DFT results

## KHSO4·H2O (P1, No. 1)
r2SCAN+rVV10 results
volume: 12.3 Å³/atom

## NaMn3O6 (C2/m, No. 12)
GGA-PBE results
net magnetic moment: 0.80 μB/atom

## AcOCl (P4/nmm, No. 129)
HSE results
calculated least direct gap: 5.89 eV
density: 7.17 g/cm³
energy above competing phases: -218 meV/atom
experiment: density 7.23 g/cm³ (tetragonal)

## SiO(SO4) (I2_12_12_1, No. 24)
r²SCAN results
formation energy: -1.93 eV/atom